DFT results

When the HCl* dissociation step to Cl* + H* on NiSi(111), Ni/Si termination, 6.9 Cl per nm² precoverage (supercell area of 1.16 nm²) is calculated with RPBE//rev-vdW-DF2 (remark: the reactant is unbound in this method, so this means little), the reaction barrier measured from the adsorbed reactant is 0.94 eV. We ran r2SCAN on polar orthorhombic HfO2 (Pca2₁) with N on 3.12% of anion sites, charge-compensated by vacancies on 1.56% of O sites ((001)-oriented film under 0% in-plane biaxial strain, Hf32O61N2 cell, homogeneous switching through the tetragonal structure) (remark: not checked against measurements) and found that its barrier height for polarization switching is 75.6 meV per formula unit, its energy difference between the reversed and initial states at fixed dopant positions is 13.9 meV per formula unit and its spontaneous polarisation along c, taken as half the switched charge is 48.5 μC/cm². When Co in P63/mmc (in uniaxial strain normal to (10-10), lateral lattice held) is calculated with PBEsol, the stored elastic energy at 1.2% elongation is 1.9 meV per atom, the stored elastic energy at 3% elongation is 11.3 meV per atom, the stored elastic energy at 6% elongation is 41.7 meV per atom, the stored elastic energy at 9% elongation is 86.6 meV per atom and the stored elastic energy at 12% elongation is 142.4 meV per atom. When interstitial H near the interfaces of ZrO2 over SiO2 on Si(001) (0.3 Å into the amorphous SiO2 from interface 4, the lower (001) face of Si against SiO2, bonded to 1 O at charge +1, bonded to 1 Si at charge -1, Fermi level at the VBM of Si, against H2 molecules) is calculated with HISS (remark: one site in one model; not checked against measurements), the formation energy (q = 0) is 1.75 eV.